We ran r2SCAN+rVV10 on one Ne atom in organosilicate glass (SiCOH) with 25% of its bridges as Si-CH2-Si (Si32C16O48H32 model) (saddle-point configuration at one amorphous cell's Si7O7 ring bottleneck, nearest atom 2.46 Å from the center in the gas-free matrix, minimum penetrant–matrix distance Ne–O 2.57 Å) (remark: the glass is a bond-switching model) and found that its Bader charge on Ne is -0.02 e, its largest single-atom displacement of the glass network is 0.13 Å and its glass-network distortion energy ΔE_dist is 0.04 eV.
When one Ne atom in organosilicate glass (SiCOH) with one methyl group to three Si (modelled as Si30C10O55H30) (at one cell's lowest site, centred 2.41 Å from the nearest atom of the undisturbed glass, closest contact Ne to H 2.53 Å, at rest) is calculated with r2SCAN+rVV10 (remark: the glass is a bond-switching model), the Bader charge on Ne is -0.02 e, the largest single-atom displacement of the glass network is 0.13 Å and the glass-network distortion energy ΔE_dist is 0.00 eV.